First-principles data

NiSi (Pmmn), +1.8% [010]/[100] shear strain | HSE06 | density of states within about 0.2 eV of the Fermi level: 0.186 states/eV per atom | mean Fermi velocity: 8.339 10⁵ m/s
K$_3$O$_4$Sb (P-43n) | r²SCAN | volume: 20.5 Å³ per atom